Within PET-MAD-S 1.6 (machine-learned potential), Al5 As3 Sb2 (Imm2) is found to have a K_0 of 60 GPa.
Within DFT-r2SCAN, the (001) surface of Mg1 Sc1 Zn3 (Cmcm) (slab thickness = 8.7 Å) is found to have a density of states within about 0.2 eV of the Fermi energy of 0.705 states/eV per atom.
Within DFT-HSE06, the (11-20) surface of Ru2Co (P-6m2) (7.9 Å film) (remark: doubtful: it includes the strain energy of another functional's geometry) is found to have a specific surface energy of 2.48 J/m².
The (101) surface of Hf2 Ir3 Mg1 (P4/mmm) (slab thickness = 15.0 Å) was studied in DFT-r2SCAN, where its specific surface energy equals 2.40 J/m².
The (010) surface of Ge1 Si3 W2 (P21/m) (slab thickness = 9.1 Å) was studied in r2SCAN+SOC, where its specific surface energy equals 2.21 J/m².
Ga2 Mg6 Sr1 (P4/mmm) was studied in HSE12s, where its density of states within about 0.4 eV of the Fermi energy equals 0.347 states/eV per atom.
Within SOGGA, the (10-10) surface of C1 N2 Zr6 (P-31m) (slab thickness = 19.6 Å) is found to have a density of states within about 0.2 eV of the Fermi energy of 0.988 states/eV per atom.
The point defect P_{Si} in a sheet of SiC (silicon carbide) (6.25% P doping) was studied in TASK, where its VBM depth below vacuum equals 2.86 eV.